Computed values

compound & symmetry & system & functional & remark & result \\
\hline
SiH2OC(CF3)(CHC(CF3)(O))* → hfac* + SiH2* on Ir(100) & - & hfac: hexafluoroacetylacetonate & optB88-vdW//rev-vdW-DF2 & the same calculation in rev-vdW-DF2 missed its lab check; the saddle is mainly another motion than the bond's breaking; further bonds break past the saddle & reaction barrier measured from the adsorbed reactant 0.37 eV \\
alpha-aluminium oxide & R-3c & La-Zr pair (La_Al–Zr_Al), charge 0, spin 1/2, about C3 symmetry, nucleus: O with 3 Al at 1.83 to 1.98 Å and 1 Zr at 2.08 Å, 2.08 Å from the atom with the most spin, mean of 3 alike & HSE06 & - & ¹⁷O A-tensor eigenvalue of smallest magnitude 2.95 MHz; intermediate-magnitude principal value of the ¹⁷O hyperfine tensor 3.34 MHz; principal component of A(¹⁷O) with the largest absolute value -4.99 MHz; A_iso^core(¹⁷O) 1.29 MHz \\
amorphous oxide with a metal composition of In:Ga:Zn = 1:3:6 & - & O atom (bonded to 3 In and 1 Zn; 3.78 Å from the defect) at an O vacancy holding one H (charge -1; as H on metal; the missing O was bonded to 1 Ga and 3 Zn; nearest metals Zn at 1.5 Å, Ga at 1.7 Å, Zn at 2.0 Å, Zn at 2.3 Å and Ga at 3.4 Å) & LAK on r²SCAN geometries & such values missed their lab check; a learned potential made the glass; metals trap two of the electrons, and in HSE06 such forms are almost never as stable as charge +1 & ¹⁷O quadrupolar coupling constant C_Q 3.71 MHz \\
gallium(III) arsenide & - & Zn-H pair (Zn_Ga–H_i), charge 0, C3v symmetry, atom: the defect's H, with 1 As and 1 Zn as neighbours & r2SCAN & - & Einstein frequency along the stiffest axis (all other atoms fixed) 2193 cm-1; second-highest vibrational wavenumber from the single-atom partial Hessian (all other atoms frozen) 369 cm-1; lowest principal Einstein frequency of the atom with the rest of the lattice held fixed 369 cm-1 \\
monoclinic zirconium oxide & P2_1/c & F-Y pair (F_O–Y_Zr), charge -1, spin 1/2, on the O site with 3 Zr at a mean 2.09 Å, about C1 symmetry, nucleus: Zr with 7 O at 2.05 to 2.30 Å, 3.31 Å from the atom with the most spin & r²SCAN on HSE06 geometries & - & atomic spin population (Voronoi partitioning) 0.064 electrons \\
clean Ag(111) & - & reaction H2O → OH* + H* (dissociative adsorption), A = 1.15 nm² per surface cell & rev-vdW-DF2//r²SCAN+rVV10 & not checked against measurements & adsorption energy before reaction (negative if bound) -0.24 eV; E(product) − E(separated reactants) 1.09 eV; E_rxn at the most stable site found (product vs. separated reactants) 0.66 eV \\
a 4-atom Fe cluster on monolayer h-BN & - & unreacted with the surface & HSE06+D3(BJ)//r²SCAN+rVV10 & the same calculation in r2SCAN+rVV10 missed its lab check; the flat form isn't level & E(heaped or upright) − E(flat-lying) -0.62 eV \\
diamond cubic Si & Fd-3m & Sr on Si's site, charge +1, 1 unpaired electron, Sr relaxed off the site, no free-carrier scattering, 1e20 defects/cm³ & HSE06 (partly with r²SCAN force constants) + T-matrix and Boltzmann transport & the same calculation in r2SCAN missed its lab check on dopants that give free carriers; leaves out scattering by the defect's spin or reorientation; rough, as its spin state depends on the k-points; rough, as an atom is too loosely held to be harmonic & average phonon-defect relaxation rate 1/τ at 1 THz, mass mismatch only 0.13 ns⁻¹; average phonon-defect relaxation rate 1/τ at 1.5 THz, mass mismatch only 0.82 ns⁻¹; average phonon-defect relaxation rate 1/τ at 2 THz, mass mismatch only 3.7 ns⁻¹; average phonon-defect relaxation rate 1/τ at 3 THz, mass mismatch only 100 ns⁻¹; average phonon-defect relaxation rate 1/τ at 4 THz, mass mismatch only 92 ns⁻¹; average phonon-defect relaxation rate 1/τ at 6 THz, mass mismatch only 48 ns⁻¹ \\
O vacancy with added H and F near the interface of orthorhombic Hf0.5Zr0.5O2(100) on amorphous SiO2 & - & in orthorhombic Hf0.5Zr0.5O2, 0.7 Å from interface 1 & HISS & one site in one model; a lower state of another sort isn't counted; not checked against measurements & passivation reaction energy (negative if exothermic) exchanging atoms with H2 molecules and F2 molecules (Fermi level at mid-gap of orthorhombic Hf0.5Zr0.5O2) -5.46 eV; passivation reaction energy (negative if exothermic) from HF (Fermi level at mid-gap of orthorhombic Hf0.5Zr0.5O2) -2.42 eV \\
bare, distorted (100) surface of cubic TaN & - & I atom (bonded to Si, and to Ta of the surface; one of 2 alike) of intact adsorbed SiH2I2, surface concentration Γ = 0.65 nm⁻² & PBEsol ΔSCF on r²SCAN+rVV10 geometries & its lab check passed, but had no case like this; the thin slab distorts; the surface is metastable, as it has a lower form; the slab is probably too thin, so it may be 0.4 eV off; at best metastable, as a reacted form is lower & I 3d5/2 binding energy (referenced to the Fermi level, calibrated to one measured line) 620.32 eV \\
copper & Fm-3m & (111) cleavage with Ru replacing Cu atoms at the fracture plane, 6.03 Ru atoms/nm² (1 per 3 primitive surface cells), charge-neutral supercell, cleaved between atomic layers 2.06 Å apart, Ru on the relaxed cleavage surface & r2SCAN & - & Bader charge on Ru -0.14 e; nearest Ru–Cu separation 2.528 angstrom; height h_Ru above the highest host surface atom -0.10 angstrom; Ru magnetic moment 1.20 Bohr magnetons \\
amorphous oxide with a metal composition of In:Ga:Zn = 2:1:2 & - & Ga atom (bonded to 4 O; to 5 O without the defect; 2.88 Å from the defect) at an O vacancy holding two H (charge +2; as one H on metal and a hydroxyl; the missing O was bonded to 3 In and 1 Zn; nearest metals Zn at 1.9 Å, In at 2.1 Å, In at 2.2 Å, Ga at 3.7 Å and In at 3.8 Å) & r2SCAN & not checked against measurements; a learned potential made the glass; without the cell's charged background, about 0.2 eV higher per unit of positive charge; with the core hole its sign may differ & initial-state chemical shift of the Ga 1s binding energy from its mean in the defect-free film 0.28 eV; Ga 1s binding energy shift in the initial-state approximation, relative to the same atom without the defect 0.31 eV \\
SiHCl2 adsorbed on Si-terminated tetragonal WSi2(112) precovered with 14.5 F per nm² & - & 1.24 nm² cell & optB88-vdW//rev-vdW-DF2 & the same calculation in rev-vdW-DF2 missed its lab check on clean surfaces; the surface itself rearranges; the layer rearranges into a higher form than its reference, and a lower one may exist; the layer has a lower arrangement that the search missed; may include a further rebuilding of the surface & reaction energy to form it from the gases HCl, SiH4 and H2 -1.83 eV \\
W at the coincidence interface of Rh(111) with Ti(0001) & - & most stable site, one solute atom per 1.00 nm², matched at 16:13 surface cells, rotated by 13.9°, Ti strained by 1.6% and 1.6% & r2SCAN & an idealized interface, with no sites tried inside the Ti & d_min(W-Rh) at the W solute 2.65 angstrom; QTAIM charge of the W solute 1.14 e; local magnetic moment of the W solute from Hirshfeld analysis 0.00 Bohr magnetons; Voronoi cell volume of the W solute 13.7 Å³ \\
a-Ga-Zn-O (cation ratio Ga:Zn = 1:2) & - & O atom (neighbours Ga at 1.91 Å (which has 4 O), Zn at 2.00 Å (4 O), Zn at 2.00 Å (4 O), Zn at 2.04 Å (4 O)), quenched structure 5, no defects & HSE06 ΔSCF on r²SCAN geometries & not checked against measurements; a learned potential made the glass & XPS chemical shift ΔEb of the O 1s level relative to its mean in the defect-free film 0.35 eV \\
an O vacancy with added F near the interface of SiO2 on relaxed Si0.25Ge0.75(001) & - & 0.0 Å into the amorphous SiO2 from interface 1 & r2SCAN & one site in one model; its depth differs with its charge; not checked against measurements & binding energy (positive if bound) relative to interstitial F 8.6 Å into the Si0.25Ge0.75, Fermi level at mid-gap of Si0.25Ge0.75 1.01 eV; E_bind(F) w.r.t. F_i 8.6 Å into Si0.25Ge0.75, positive if bound, EF at CBM(Si0.25Ge0.75) 1.01 eV \\
cation-substituted wurtzite AlN with 25 Mg and 25 Hf atoms per 100 cation sites and the dopants filling whole columns normal to the basal plane & - & no applied stress or strain, Al24Mg12Hf12N48 cell, mono-domain & HSE06 & the same calculation in r2SCAN+rVV10 missed its lab check & d33 piezoelectric coefficient 25.6 pm/V; d31 piezoelectric coefficient -8.9 pm/V; d15 piezoelectric coefficient -1.8 pm/V; effective piezoelectric coefficient d33,f of a clamped film along c 14.86 pm/V \\
the reaction Si3H8* → SiH3SiH2SiH2* + H* on Ni-terminated δ-Ni2Si(100) (axes b < a < c) precovered with 13.4 Si per nm² & - & 1.05 nm² cell & r²SCAN+rVV10//rev-vdW-DF2 & the same calculation in rev-vdW-DF2 missed its lab check on clean surfaces' barriers; the surface itself rearranges & reaction barrier measured from the adsorbed reactant 0.34 eV; reverse reaction barrier with respect to separately adsorbed products 2.23 eV; apparent activation energy relative to the gas-phase reactant -0.25 eV \\
the reaction Al(C2H5)3Cl* + NiCl* → Al(C2H5)2Cl* + Ni(C2H5)Cl* on Al-terminated NiAl(100) & - & - & optB88-vdW//rev-vdW-DF2 & the same calculation in rev-vdW-DF2 missed its lab check; the saddle is only one stage's, and another may be higher; DFT didn't follow the whole path & E_act vs. separately adsorbed reactants 0.62 eV \\
Cl-doped 2H-MoSe2 (P63/mmc) with 2.08% of Se sites substituted (6.7×10²⁰ cm⁻³) & - & bulk vdW solid, neutral dopant array, undoped-host lattice parameters from r2SCAN+rVV10, site point group 3m, SOC off & r²SCAN on r²SCAN+rVV10 geometries & not checked against measurements; another form is close in energy, and other methods may prefer it & energy of the conduction valley at 0.25 along K→H above the CBM, undoped host 0.179 eV; depth of the valence valley at K below the valence band edge in the undoped host 0.323 eV; doping-induced change in the energy separation between the valence band maximum and the valence valley at K -0.005 eV \\
BHOC(CF3)(CHC(CF3)(O)) adsorbed on Rh(100) & - & - & rev-vdW-DF2 & some starts fell apart, so it may be short-lived & max. O-C bond length (adsorbate) 1.45 angstrom; maximum C-C bond length within the adsorbate 1.54 angstrom; max. C-F bond length (adsorbate) 1.36 angstrom \\
Ru(0001) + 1/4 ML O (hcp hollows, 2×2) & - & band of the rock of CH3 bonded to N (mixed with the antisymmetric N-C stretch of CH3 bonded to N; the lower in wavenumber of 2 such; 12 modes per cell) at the reacting site after the step Ti(NMe2)4 → Ti(NMe2)3* + NMe2*, in-plane cell area of 1.0 nm² & rev-vdW-DF2 & not checked against measurements; the product may have lower forms & IR band intensity per simulation cell (electric field along the surface normal) 6.2 km/mol \\
aluminium nitride & - & P at the Al position, μ_tot(q = +1) = 1 μB, μ_tot(q = 0) = 0 μB, q = +1 in a metastable atomic configuration & HISS & one charge is never the lowest (negative U) & generalized coordinate change ΔQ, charge states +1/0 2.57 amu^½ Å; maximum displacement of any atom between the q = +1 and q = 0 geometries 0.52 angstrom \\
zinc blende AlN co-doped with 8.33% Mg and 4.17% V on the cation sites & - & stress-free, Al42Mg4V2N48 SQS supercell, one configuration & r²SCAN+rVV10 & - & average Bader charge of Al 2.49 e; average Bader charge of V 2.00 e; average Bader charge of Mg 1.69 e; average Bader charge of N -2.40 e \\
rutile titania & - & Ni at the Ti position, charge +2, spin 1, about Cs symmetry, nucleus: O with 3 Ti at 1.88 to 2.13 Å, 2.74 Å from the atom with the most spin & HSE06 & a lower, rearranged state exists; the ground state is unsure & ¹⁷O A-tensor eigenvalue of smallest magnitude -0.34 MHz; intermediate-magnitude principal value of the ¹⁷O hyperfine tensor -6.26 MHz; principal component of A(¹⁷O) with the largest absolute value -8.75 MHz; A_iso^core(¹⁷O) 3.77 MHz \\
monoclinic (P21/c) HfO2 with La on 6.25% of the cation sites and compensating vacancies on 1.56% of the O sites, with the dopants filling adjacent cation planes in turn, normal to the polar phase's c axis & - & stress-free, Hf30La2O63 cell & HSE06 & - & orientationally averaged static dielectric constant, clamped cell 17.8; lowest principal static κ at fixed strain 15.2; intermediate principal value of the clamped static dielectric tensor 18.1; largest principal static relative permittivity ε^S 20.1 \\
clean (010) surface of β-Ga2O3 & - & Al atom (in C4H10Al; bonded to 2 C, and to 2 O of the surface) of reacted AlEt3 (split into C4H10Al (on Ga and O) and C2H5 (on Ga)), surface concentration Γ = 0.73 nm⁻² & HSE06 ΔSCF on r²SCAN+rVV10 geometries & not checked against measurements; the surface is metastable, as it has a lower form; other products may be lower & binding-energy shift of the Al 2p3/2 photoelectron peak relative to the Al site with 3 Al–C bonds in the gas-phase AlEt3 precursor 1.02 eV \\
initially clean asymmetric-dimer Ge(100)-p(2×2) with F added to a coverage of 9.4 × 10¹⁴ atoms/cm² & - & recoil ejection of GeF from the surface, 5.927 eV recoil along the outward surface normal applied to GeF as a unit, 2 Ge-Ge and 2 Ge-F surface bonds, Ge 1.73 Å beneath the topmost atom, 1.28 nm² supercell, T = 0 K, single MD trajectory & r²SCAN molecular dynamics & - & out-of-plane translational kinetic energy of the GeF group at time 15.57 fs 4.95 eV; out-of-plane translational kinetic energy of the GeF group at time 32.73 fs 3.39 eV; out-of-plane translational kinetic energy of the GeF group at time 52.3 fs 2.70 eV; out-of-plane translational kinetic energy of the GeF group at time 75.19 fs 2.42 eV; out-of-plane translational kinetic energy of the GeF group at time 98.07 fs 2.02 eV; out-of-plane translational kinetic energy of the GeF group at time 120.95 fs 1.69 eV \\
unterminated amorphous InGaZnO4 & - & one impact of a neutral 25 eV Ar atom, incident along the normal, aimed at a point 0.1 Å from the middle of the widest gap between the top atoms, trajectory axis 1.13 Å from O sitting 1.8 Å below the top and 1.83 Å from Zn sitting 2.4 Å below the top, slab temperature 0 K, at maximum force on the projectile & r²SCAN+rVV10 on r²SCAN geometries & not checked against measurements; one trajectory, not a mean; a learned potential made the glass & potential energy change ΔE_pot from the resting slab and far-off projectile 13.41 eV \\
a-In-Zn-O (cation ratio In:Zn = 1:3) & - & Zn atom (with a share of the trapped electrons; neighbours O at 1.98, 2.03 and 2.08 Å; nearest metal Zn at 2.86 Å; 4.31 Å from the defect) at interstitial H (charge -1; as a hydroxyl; nearest metals In at 2.4 Å, In at 2.5 Å, Zn at 2.6 Å, Zn at 2.8 Å and In at 3.0 Å) & HSE06 on r²SCAN geometries & such values missed their lab check; a learned potential made the glass; it may ionize in a larger cell; metals trap two of the electrons, and in HSE06 such forms are almost never as stable as charge +1 & QCC C_Q for Zn-67 11.3 MHz; EFG asymmetry parameter η 0.46 \\
baddeleyite-type hafnium dioxide & - & N-Ta pair (N_O–Ta_Hf), charge -1, spin 1/2, on the O site with 4 Hf at a mean 2.20 Å, about C1 symmetry, nucleus: O with 2 Hf at 2.03 to 2.12 Å and 1 Ta at 2.09 Å, 2.09 Å from the atom with the most spin & HSE06 & - & ¹⁷O isotropic hyperfine coupling constant 4.51 MHz; ¹⁷O dipolar hyperfine coupling T (A∥ = a_iso + 2T) -2.13 MHz; atomic spin population (Voronoi partitioning) 0.029 electrons; atomic s spin population ρs (PAW sphere) -0.001 electrons; p-orbital spin population in the atom's PAW sphere -0.001 electrons \\
a-Ga-Zn-O (cation ratio Ga:Zn = 1:5) & - & O atom (bonded to 4 Zn; 3.88 Å from the defect) at interstitial H (charge +1; as a hydroxyl; nearest metals Zn at 2.5 Å, Ga at 2.5 Å, Zn at 2.5 Å, Zn at 2.6 Å and Zn at 2.7 Å) & r2SCAN & not checked against measurements; a learned potential made the glass; without the cell's charged background, about 0.2 eV higher per unit of positive charge; with the core hole its sign may differ & initial-state chemical shift of the O 1s binding energy from its mean in the defect-free film 0.00 eV; O 1s binding energy shift in the initial-state approximation, relative to the same atom without the defect 0.11 eV \\